α-cristobalite SiO2(101) with 4.9 single silanols per nm², reaction O-H* + In(acac)3 → O-In(acac)2* + Hacac (first ligand exchange), 1.63 nm² cell | RPBE//r2SCAN+rVV10 (remark: not checked against measurements) | adsorption energy before reaction (negative if bound): 0.01 eV | reaction energy (from the separated reactants to the separated products): 0.48 eV | reaction energy (from the separated reactants to the separated products, at the best site found): 0.36 eV | reaction energy (from the separated reactants to the adsorbed products, before desorption): 0.90 eV | desorption energy of the gaseous product: -0.42 eV
hydrogen-terminated silicon (111) with one Si-H bond per top-layer atom, etch step Br2(g) → Br (on a further Si) + Br (on a further Si), with the surface's Si-Si parted, and Si-H formed (the first reaction of Br2 near the Ge-Si back bond of (*Si)GeBr3), A_cell = 1.15 nm² | r2SCAN+rVV10 (remark: not checked against measurements) | adsorption energy before reaction (negative if bound): -0.38 eV | reaction energy (from the separated reactants to the product): -0.05 eV